{"formula": "CsCl-type thallium chloride", "xc": "HSE06+D3", "theoretical band gap [eV]": 2.7, "expt.": "band gap 3.2 eV (cubic)"}
{"formula": "Cs3CuZrS4", "sg": "P21", "xc": "r²SCAN", "theoretical band gap [eV]": 2.4}
{"formula": "Mg5GeSb2", "sg": "R-3m", "xc": "HSE", "theoretical band gap [eV]": 0.6}
{"formula": "CsMgTaO4", "sg": "P-1", "xc": "HSE", "theoretical band gap [eV]": 5.7}
{"formula": "Na2GeO3 (sodium germanate)", "sg": "C2/m", "xc": "r²SCANh", "theoretical band gap [eV]": 5.0}
{"formula": "ordered Mg0.2Cd0.8S", "sg": "I-4", "xc": "HSEsol", "theoretical band gap [eV]": 2.5}
{"formula": "SrOs2O6", "sg": "P-31m", "xc": "HSE", "theoretical band gap [eV]": 2.4}
{"formula": "LuBiF6", "sg": "P21/m", "xc": "DD-r²SCANH with spin-orbit coupling", "theoretical band gap [eV]": 7.7}